Simulation summary

a free-standing (001) film of 6 cation layers cut from monoclinic (P21/c) ZrO2 (2×1 cell, bare, doped with 2 Dy for Zr and 1 O vacancy per 54 Å² cell, dopants in the second cation layer) was studied in PBEsol on r2SCAN+rVV10 geometries (remark: the same calculation in r2SCAN+rVV10 missed its lab check; includes a lasting rearrangement of the host; includes the doped film's leaving its phase with the dopants in the middle), where its Dy dopant segregation energy referenced to the mid-film position, negative for favorable segregation equals -0.222 eV per Dy. Within r2SCAN+rVV10, a freestanding (001)-oriented Hf0.5Zr0.5O2 thin film 6 cation layers thick, cut from the ferroelectric orthorhombic Pca2_1 phase (polar axis c, Hf and Zr in alternate planes, 1×2 cell, with 2 × (OH⁻ added on the positive face and H⁺ added on the negative face), doped with 2 Dy for Hf and 1 O vacancy per 53 Å² cell, dopants in the outermost cation layer at the polarization's negative face) (remark: this method missed its lab check; includes a lasting rearrangement of the host; includes the doped film's leaving its phase with the dopants in the middle; includes a move of the O vacancy to the surface with the dopants in the middle) is found to have a Dy dopant segregation energy referenced to the mid-film position, negative for favorable segregation of -0.185 eV per Dy.